DFT results

Cl-terminated Si(100)-(2×1), one Cl per surface dimer atom, reaction Si2H6 → SiH2(SiH3)* + H* (opening one of the surface's Si-Si bonds), 1.18 nm² surface unit cell / optB88-vdW//r²SCAN+rVV10 (remark: r2SCAN+rVV10 missed its lab check on barriers; a higher saddle may lie on the way; a lower, reacted state exists) / activation barrier from the adsorbed state 2.12 eV
amorphous SiO₂ with an OH coverage of 4.1 nm⁻², etch step (*O)SiF3 + H2O(g) → *OH + SiF3(OH)(g) (H2O breaking the last Si-O back bond; once the site has reacted with 2 HF), bonded neighbors of one Si in the initial state: F (1.56 Å), F (1.57 Å), F (1.57 Å), O (1.60 Å), lateral cell area 1.45 nm² / r²SCAN+rVV10 (remark: this method missed its lab check on barriers; one patch of a glass that a learned potential made; one site of one small amorphous model; the surface is metastable, as it has a lower form) / activation energy from the adsorbed state 1.14 eV / ΔE_TS (relative to the separated reactants) 0.56 eV / reverse barrier from the adsorbed products 0.97 eV